| Crystal | Case | Functional | Remark | Stable charge with the Fermi level at the VBM of GaN [e] | Stable charge with the Fermi level at the CBM of GaN [e] |
|---|---|---|---|---|---|
| missing oxygen atom with 2 added hydrogen atoms near the interface of SiO₂ with the polar faces of GaN | interface 2, GaN (0001̄) (N face)/amorphous SiO₂, d = 1.4 Å into the SiO₂ | r2SCAN meta-GGA | one site in one model; shallow levels aren't counted; the passivant doesn't stay bonded at the defect; a nearby site is lower; a lower state of another sort isn't counted; includes a wider rearrangement of the stack | 4 | 0.00 |
| C on Ga's site with added H near the interface of Al2O3 on GaN(0001) | interface 1 (Al₂O₃ on Ga-polar GaN(0001)), 3.3 Å into the GaN | HSE06 hybrid DFT | one site in one model; shallow levels aren't counted; the passivant doesn't stay bonded at the defect; includes a wider rearrangement of the stack | 4 | 0.00 |
| an N vacancy near the interface of Si3N4 on GaN(1-100) | 4.4 Å into the GaN from interface 2, at a site bonded to 4 Ga | HSE06 hybrid DFT | one site in one model; shallow levels aren't counted | 1 | -1 |
| an N vacancy with added H near the interface of HfO2 on GaN(0001) | 1.5 Å into the GaN from interface 1, the Ga face, (0001), of GaN against HfO2 | HISS | one site in one model; shallow levels aren't counted; the passivant doesn't stay bonded at the defect; includes a wider rearrangement of the stack; its depth differs with its charge | 4 | -2 |
| missing O atom near the interface of an Al₂SiO₅ film on GaN(0001) | interface 2, GaN (0001̄) (N face)/amorphous Al₂SiO₅, d = 1.1 Å into the Al₂SiO₅ | HSE06 hybrid DFT | one site in one model; shallow levels aren't counted; a lower structure may be missing | 2 | 0.00 |